Formula; Symmetry; System; Functional; Result
Pt2Al3; P-3m1; Ir substituting for Al (11-fold site), 1 in 27; mBEEF; density of states within about 0.4 eV of the Fermi level 0.248 states/eV per atom
BiGaO3; P21/c, no. 14; neutral V_Ga, 40-atom simulation cell; r²SCAN; "net spin moment of the cell 1 μB; largest spin moment on one atom 0.199 μB"
ScPtGa; Pnma, no. 62; Ta_Sc, substitution level 1/8; GGA-PBEsol; substitution energy 1.85 eV
Fe5Ga3; Cmmm, no. 65; -; PBEsol+DMFT; "largest lasting moment of a d shell in the paramagnet 1.714 μB; largest instantaneous moment of a d shell 2.288 μB"